DFT results

Q: What does DFT-HSE06 give for a Sn-for-Zn substitution next to a Zn vacancy in wurtzite OZn (P6_3mc) (charge +1, spin 1/2, about C1 symmetry, nucleus: Zn with 4 O at 1.97 to 1.98 Å, 3.55 Å from the atom with the most spin) (remark: the isotropic part lacks core polarization)?
A: The ⁶⁷Zn A-tensor principal value closest to zero is -1.70 MHz, the intermediate-magnitude principal value of the ⁶⁷Zn hyperfine tensor is -1.88 MHz and the ⁶⁷Zn HFC tensor eigenvalue of greatest magnitude is -2.10 MHz.

Q: What does DFT-HSE06 give for a Rh-for-Ga substitution in GaInO4Zn (P2/m) (Ga and Zn ordered in rows, charge +1, spin 1/2, about Cs symmetry, nucleus: Zn with 4 O at 1.96 to 2.06 Å, 3.42 Å from the atom with the most spin, mean of 2 alike) (remark: the isotropic part lacks core polarization)?
A: The ⁶⁷Zn A-tensor principal value closest to zero is 3.18 MHz, the intermediate-magnitude principal value of the ⁶⁷Zn hyperfine tensor is 3.24 MHz and the ⁶⁷Zn HFC tensor eigenvalue of greatest magnitude is 6.20 MHz.